Simulation summary

## CuPt-ordered InGaAs2 (R3m), +1.5% biaxial strain in the (0001) plane
r2SCAN+D3(BJ) results
average volume per atom: 25.8 Å³ per atom